Computed values

crystal; symmetry; case; method; result
CoPt2Ni2; I4mm; Au substituting for Pt (next to 4 Co, 4 Ni and 4 Pt), 1 in 10; r2SCAN meta-GGA; "unit-cell parameter a 2.691 Å; c 17.66 Å; mean dopant–neighbour distance over the 12 closest atoms 2.689 Å; relative change in volume per atom 0.798 %"
tetragonal scheelite bismuth vanadate; -; -; DFT (PBEsol); formation energy -2.02 eV atom⁻¹
AuAsTe; Pca21; sheet, 2 layers; v2-sregTM; valence band maximum below the vacuum level 4.77 eV
Mg4ZnSSe4; #1; -; DFT (PBEsol); 50th-percentile optical transition energy 5.844 eV